Calculated properties

We ran PET-OMat-S (machine-learned potential) on VO2 [Pnma] and found that its E − E(I4/m) is -11.37 meV atom⁻¹.